- monoclinic In4Bi (C2/m, no. 12): r2SCAN atomic volume 28 Å³ per atom
- ferroelectric LiNbO3 (R3c), Gd substituting for Nb, 1 in 8: PBEsol unit-cell parameter a 5.168 Å, lattice constant c 13.99 Å, average distance from the impurity site to the 6 nearest atoms 2.191 Å, relative change in mean atomic volume 2.480 %